At the LAK on r2SCAN geometries level, an O atom (bonded to 1 Ga and 3 Zn at 1.84 to 2.18 Å) in a-GaZnO (Ga:Zn = 2:1) (quenched sample no. 6, free of defects) (remark: such values missed their lab check; a learned potential made the glass) shows a ¹⁷O C_Q of -2.29 MHz. According to HSE06 on r2SCAN geometries, an O atom (bonded to 3 Ga; 3.17 Å from the defect) at an O vacancy holding one H (charge -1; as H on metal; the missing O was bonded to 3 Ga; nearest metals Ga at 1.8 Å, Ga at 1.8 Å, Ga at 1.9 Å, Zn at 3.6 Å and Ga at 3.6 Å) in a-GaZnO (Ga:Zn = 5:1) (remark: such values missed their lab check; a learned potential made the glass; metals trap two of the electrons) has a ¹⁷O C_Q of 5.49 MHz. According to r²SCAN, an O atom (bonded to 2 Ga and 1 Zn; 3.65 Å from the defect) at an O vacancy (charge +2; the missing O was bonded to 2 In and 1 Ga; nearest metals In at 2.2 Å, Ga at 2.8 Å, In at 3.0 Å, Zn at 3.2 Å and Ga at 3.3 Å) in non-crystalline In–Ga–Zn oxide with [In]:[Ga]:[Zn] = 1:3:2 (remark: such values missed their lab check; a learned potential made the glass) has a ¹⁷O C_Q of 5.48 MHz and an electric-field-gradient (EFG) asymmetry η of 0.60. According to r²SCAN, an O atom (bonded to 4 In; 3.66 Å from the defect) at an O vacancy holding two H (charge +2; as one H on metal and a hydroxyl; the missing O was bonded to 4 In; nearest metals In at 2.2 Å, In at 2.2 Å, In at 2.2 Å, In at 2.7 Å and In at 3.8 Å) in a-InGaO (In:Ga = 3:1) (remark: such values missed their lab check; a learned potential made the glass; the sign means little, as η is near 1) has a ¹⁷O C_Q of 1.66 MHz and an electric-field-gradient (EFG) asymmetry η of 0.95. At the LAK on r2SCAN geometries level, an O atom (bonded to 1 In and 2 Ga; 3.53 Å from the defect) at an O vacancy holding one H (charge +1; as H on metal; the missing O was bonded to 1 In and 2 Ga; nearest metals Ga at 1.9 Å, In at 2.2 Å, Ga at 2.3 Å, Ga at 3.1 Å and Ga at 3.7 Å) in a-InGaO (In:Ga = 1:2) (remark: such values missed their lab check; a learned potential made the glass) shows a ¹⁷O C_Q of 5.32 MHz. According to r²SCAN, an O atom (bonded to 2 In, 1 Ga and 1 Zn; 3.66 Å from the defect) at an O vacancy holding one H (charge -1; as H on metal; the missing O was bonded to 3 In and 1 Zn; nearest metals In at 2.1 Å, In at 2.1 Å, In at 2.4 Å, Zn at 2.4 Å and Zn at 3.0 Å) in amorphous InGaZnO4 (remark: such values missed their lab check; a learned potential made the glass; it may ionize in a larger cell; metals trap two of the electrons, and in HSE06 such forms are almost never as stable as charge +1) has a ¹⁷O C_Q of -3.58 MHz and an electric-field-gradient (EFG) asymmetry η of 0.04. According to r²SCAN, an O atom (bonded to 4 In; 3.05 Å from the defect) at interstitial H (charge +1; as a hydroxyl; nearest metals In at 2.7 Å, Zn at 2.7 Å, In at 2.8 Å, In at 2.9 Å and In at 3.2 Å) in a-InZnO (In:Zn = 5:1) (remark: such values missed their lab check; a learned potential made the glass; includes a lasting rearrangement of the glass) has a ¹⁷O C_Q of 2.99 MHz and an electric-field-gradient (EFG) asymmetry η of 0.26. At the LAK on r2SCAN geometries level, an O atom (bonded to 2 In and 1 Ga; 3.54 Å from the defect) at interstitial H (charge +1; as a hydroxyl; nearest metals Zn at 2.4 Å, In at 2.5 Å, Zn at 2.7 Å, In at 2.7 Å and Ga at 3.0 Å) in amorphous In-Ga-Zn oxide (In:Ga:Zn = 2:1:3) (remark: such values missed their lab check; a learned potential made the glass; includes a lasting rearrangement of the glass) shows a ¹⁷O C_Q of 4.98 MHz. At the HSE06 on r2SCAN geometries level, an O atom (bonded to 1 Ga and 3 Zn; 3.23 Å from the defect) at an O vacancy with one H 2.8 Å away (charge -1; as H on metal; the missing O was bonded to 3 Ga; the metals nearest to the vacant site are Ga at 1.5 Å, Ga at 1.6 Å, Ga at 2.5 Å, Zn at 3.3 Å and Zn at 3.7 Å) in a-GaZnO (Ga:Zn = 1:2) (remark: such values missed their lab check; a learned potential made the glass; metals trap two of the electrons, and in HSE06 such forms are almost never as stable as charge +1) shows a ¹⁷O C_Q of -2.00 MHz. According to LAK on r2SCAN geometries, an O atom (bonded to 2 In and 2 Ga at 1.91 to 2.41 Å) in a-InGaO (In:Ga = 1:5) (quenched sample no. 4, free of defects) (remark: such values missed their lab check; a learned potential made the glass; the sign means little, as η is near 1) has a ¹⁷O C_Q of -1.84 MHz. According to HSE06 on r2SCAN geometries, an O atom (neighbours Zn at 1.91 Å (which has 4 O), Zn at 1.94 Å (3 O), Zn at 2.00 Å (3 O), In at 2.16 Å (5 O); 2.59 Å from the defect) at an O vacancy holding one H (charge +1; as H on metal; the missing O was bonded to 1 In and 3 Zn; nearest metals Zn at 2.0 Å, Zn at 2.1 Å, In at 2.4 Å, Zn at 2.8 Å and Zn at 3.4 Å) in amorphous In-Zn oxide (In:Zn = 1:3) (remark: such values missed their lab check; a learned potential made the glass) has a ¹⁷O C_Q of -1.53 MHz and an electric-field-gradient (EFG) asymmetry η of 0.58. According to LAK on r2SCAN geometries, an O atom (bonded to 3 In; to 3 In and 1 Ga without the defect; 2.35 Å from the defect) at an O vacancy (charge +2; the missing O was bonded to 2 In and 1 Ga; nearest metals Ga at 2.0 Å, In at 2.2 Å, In at 2.6 Å, In at 3.0 Å and Ga at 3.4 Å) in a-InGaO (In:Ga = 2:1) (remark: such values missed their lab check; a learned potential made the glass) has a ¹⁷O C_Q of 2.24 MHz. According to LAK on r2SCAN geometries, an O atom (bonded to 4 In at 2.08 to 2.33 Å) in am-In$_{2}$O$_{3}$ (quenched sample no. 5, free of defects) (remark: such values missed their lab check; a learned potential made the glass) has a ¹⁷O C_Q of 1.85 MHz. According to LAK on r2SCAN geometries, an O atom (bonded to 1 In, 1 Ga and 1 Zn; 3.29 Å from the defect) at an O vacancy holding two H (charge +2; as one H on metal and a hydroxyl; the missing O was bonded to 3 In and 1 Zn; nearest metals In at 2.1 Å, In at 2.3 Å, Zn at 2.3 Å, In at 2.6 Å and Ga at 3.3 Å) in non-crystalline In–Ga–Zn oxide with [In]:[Ga]:[Zn] = 4:1:1 (remark: such values missed their lab check; a learned potential made the glass) has a ¹⁷O C_Q of 5.48 MHz. At the r²SCAN level, an O atom (bonded to 1 Ga and 3 Zn; 2.95 Å from the defect) at an O vacancy holding one H (charge +1; as H on metal; the missing O was bonded to 2 Ga and 1 Zn; nearest metals Zn at 1.9 Å, Ga at 2.0 Å, Ga at 3.1 Å, Zn at 3.3 Å and Zn at 3.5 Å) in amorphous Ga-Zn oxide (Ga:Zn = 1:1) (remark: such values missed their lab check; a learned potential made the glass) shows a ¹⁷O C_Q of -2.37 MHz and an electric-field-gradient (EFG) asymmetry η of 0.73. According to LAK on r2SCAN geometries, an O atom (bonded to 1 In and 2 Zn; 2.69 Å from the defect) at interstitial H (charge -1; as H on metal; nearest metals In at 1.8 Å, In at 2.0 Å, Zn at 2.4 Å, Zn at 2.7 Å and In at 3.2 Å) in non-crystalline In–Ga–Zn oxide with [In]:[Ga]:[Zn] = 2:1:2 (remark: such values missed their lab check; a learned potential made the glass; usually not the lowest form at this charge) has a ¹⁷O C_Q of -3.11 MHz. At the LAK on r2SCAN geometries level, an O atom (bonded to 1 In, 1 Ga and 1 Zn at 1.86 to 2.07 Å) in amorphous In-Ga-Zn oxide (In:Ga:Zn = 1:1:2) (defect-free, quenched sample 7) (remark: such values missed their lab check; a learned potential made the glass) shows a ¹⁷O C_Q of 3.01 MHz. According to HSE06 on r2SCAN geometries, an O atom (bonded to 3 In and 1 Zn; 2.60 Å from the defect) at interstitial H (charge -1; as a hydroxyl; nearest metals Zn at 2.6 Å, In at 2.8 Å, Ga at 2.8 Å, In at 2.8 Å and Zn at 2.9 Å) in amorphous In-Ga-Zn oxide (In:Ga:Zn = 3:1:2) (remark: such values missed their lab check; a learned potential made the glass; it may ionize in a larger cell; metals trap two of the electrons, and in HSE06 such forms are almost never as stable as charge +1) has a ¹⁷O C_Q of -2.01 MHz. According to HSE06 on r2SCAN geometries, an O atom (bonded to 3 In; 2.44 Å from the defect) at an O vacancy holding one H (charge -1; as H on metal; the missing O was bonded to 4 In; nearest metals In at 1.8 Å, In at 1.9 Å, In at 2.1 Å, In at 2.8 Å and Ga at 3.7 Å) in non-crystalline In–Ga–Zn oxide with [In]:[Ga]:[Zn] = 5:1:3 (remark: such values missed their lab check; a learned potential made the glass; it may ionize in a larger cell; metals trap two of the electrons, and in HSE06 such forms are almost never as stable as charge +1) has a ¹⁷O C_Q of 5.40 MHz. At the HSE06 on r2SCAN geometries level, an O atom (bonded to 1 In and 3 Zn; 2.91 Å from the defect) at an O vacancy holding one H (charge +1; as H on metal; the missing O was bonded to 3 In and 2 Zn; nearest metals Zn at 1.9 Å, In at 2.1 Å, In at 2.5 Å, In at 2.7 Å and Zn at 2.7 Å) in a-InZnO (In:Zn = 1:2) (remark: such values missed their lab check; a learned potential made the glass) shows a ¹⁷O C_Q of -1.60 MHz. According to LAK on r2SCAN geometries, an O atom (bonded to 3 In and 1 Zn at 2.04 to 2.28 Å) in non-crystalline In–Ga–Zn oxide with [In]:[Ga]:[Zn] = 10:1:1 (quenched sample no. 5, free of defects) (remark: such values missed their lab check; a learned potential made the glass) has a ¹⁷O C_Q of 3.24 MHz. According to LAK on r2SCAN geometries, an O atom (bonded to 1 In and 2 Ga; 3.03 Å from the defect) at interstitial H (charge +1; as a hydroxyl; nearest metals Ga at 2.4 Å, Ga at 2.4 Å, Ga at 2.8 Å, Zn at 3.0 Å and Ga at 3.1 Å) in amorphous In-Ga-Zn oxide (In:Ga:Zn = 1:4:1) (remark: such values missed their lab check; a learned potential made the glass) has a ¹⁷O C_Q of 5.07 MHz. At the HSE06 on r2SCAN geometries level, an O atom (bonded to 1 In and 2 Zn; 3.00 Å from the defect) at interstitial H (charge -1; as H on metal; nearest metals Zn at 1.8 Å, In at 1.9 Å, Zn at 2.3 Å, Zn at 2.9 Å and In at 3.5 Å) in amorphous In-Zn oxide (In:Zn = 2:1) (remark: such values missed their lab check; a learned potential made the glass; usually not the lowest form at this charge) shows a ¹⁷O C_Q of -2.80 MHz. According to LAK on r2SCAN geometries, an O atom (bonded to 1 In and 2 Ga at 1.86 to 2.12 Å) in non-crystalline In–Ga–Zn oxide with [In]:[Ga]:[Zn] = 2:3:1 (quenched sample no. 8, free of defects) (remark: such values missed their lab check; a learned potential made the glass) has a ¹⁷O C_Q of 5.45 MHz.